compound & case & method & remark & solution energy per Ga, taking up β-Ga2O3 and giving off monoclinic ZrO2 [eV per Ga] \\
\hline
free-standing (001) slab of polar orthorhombic (Pca21) ZrO2 with 6 cation layers & c polar, 53 Å² 1×2 cell, 2 × (OH⁻ on the P+ surface, H⁺ on the P− surface), 2 Ga replacing Zr in the outermost cation layer at P+, 1 oxygen vacancy per cell & r2SCAN+rVV10 & not checked against measurements; includes a lasting rearrangement of the host & 0.147 \\